Calculated properties

Calculations on Nb2Mo2CN3 [P3m1] (ε_[0001] = -2.4%, uniaxial) with r2SCAN meta-GGA yield a V/N of 10.5 Å3/atom. With DFT (PBEsol), we obtain for Ta4Pd3Au [Pm] a V/N of 16.5 Å3/atom.